Simulation summary

According to PBE+D3(BJ), SbTaBi₂I₂ in P6̄m2 has a cell volume per atom of 28 Å³ per atom. At the rev-vdW-DF2 level, germanium carbide in P6₃/mmc (started as P63/mmc) shows a cell volume per atom of 18 Å³ per atom.